Simulation summary

## MgAg4F6 [P4/mnc, no. 128]
r²SCAN shifted to the HSE06 gap results
refractive index at long wavelengths: 1.73
electronic permittivity: 2.98
refractive index at 589 nm: 1.76
birefringence at long wavelengths: 0.028
birefringence at 589 nm: 0.030
onset of direct absorption at 1 per μm: 3.69 eV

## LiUI4Cl2 [C2]
r²SCAN+rVV10 results
energy above hull: 28 meV/atom
cohesive energy: 3.36 eV/atom
density: 4.70 g/cm³
formation energy with spin-orbit coupling: -1.369 eV/atom

## ReK2Br2Cl4 [C2/m, no. 12]
r²SCAN+rVV10 results
electrons per atom (filled shells, K 3p): 6.0
band centre from the valence band top (filled shells, K 3p): -12.76 eV
electrons per atom (filled shells, Re 5d): 5.0
band centre from the valence band top (filled shells, Re 5d): -3.01 eV
electrons per atom (filled shells, Br 4p): 5.4
band centre from the valence band top (filled shells, Br 4p): -2.30 eV

## SnF4 [I4/mmm]
r²SCAN+rVV10 results
electron density of states mass: 0.57 m_e
effective density of conduction states at 300 K: 1.1e+19 per cm³
hole mass: 3.8 m_e
hole density of states mass: 8.8 m_e
effective density of valence states at 300 K: 6.5e+20 per cm³
distance to the next valence band: 0.00 eV